First-principles data

Al₄As₄GaInSb₂ (space group Cm) | PET-OMat-S+D3(BJ) (machine-learned potential) | vL (polycrystal): 4.819 km/s | polycrystalline shear wave velocity: 2.679 km/s | ΘD (elastic): 301.6 K
Cd₂O₆SnTi (space group R3) | GGA-PBEsol | vL (polycrystal): 5.755 km/s | polycrystalline shear wave velocity: 2.689 km/s | ΘD (elastic): 389.1 K